Crystal, Space group, System, Theory, Result
ScGeNO₂, I2₁2₁2₁, cell parameters taken from ScHfNO₂, DFT-PBEsol, effective mass of electrons 0.38 mₑ
RuGe₄, P3₁21, -, BEEF-vdW, enthalpy of formation -0.02 eV per atom
Ti₄PdPtNi₂Si₄, Pm, cell parameters taken from Hf₄PdPtNi₂Si₄, AM05, hole effective mass mh* harmonically averaged over directions 1.201 mₑ
Sc₉Al₃O₂, P3̄m1, "uniaxially strained by -3.6% along [112̄0], zero transverse strain", DFT-PBEsol, energy difference ΔE with respect to the unstrained lattice 13.88 meV/atom; uniaxial tensile stress (negative in compression) -7.126 GPa
Hf6MoCu, Pmmm, -, hybrid DFT (HSE06), theoretical band-gap energy 0.00 eV
V3Cr3Ge2, R32, -, PET-OMat-S (machine-learned potential), average volume per atom 12.7 Å³/atom
Ti₂Mn₂Pd₂AlGe, P4̄m2, -, DFT (r2SCAN), DOS within ~0.2 eV of EF 0.600 states/eV per atom; shear modulus (VRH average) 62.90 GPa; polycrystalline Young's modulus (Hill) 169.8 GPa; second-order elastic constant C11 301.6 GPa; second-order elastic constant C12 91.07 GPa; second-order elastic constant C13 170.1 GPa
CdGePAs, Pc, -, DFT (r2SCAN), hole effective mass mh* harmonically averaged over directions 0.119 mₑ; relative energy vs. Cc ordering 1.559 meV/atom
ordered In₀.₅Al₃.₅NAs₃, Pmm2, -, r2SCAN-L, average volume per atom 19.7 Å³/atom
Hf₅Ge₃, P6₃/mcm, 4 GPa, PET-OMat-S (machine-learned potential), average volume per atom 18.6 Å³/atom
In5P4Sb, I-4m2, -, WC, theoretical band-gap energy 0.00 eV
Tl₂PdF₃Br, Amm2, -, hybrid DFT (HSE06), a-axis lattice constant 3.900 Å; unit-cell edge length b 10.07 Å; cell parameter along the c axis 8.445 Å; density ρ 6.526 g/cc; average nearest-neighbour interatomic distance 2.296 Å; minimum first-shell distance around Pd 1.968 Å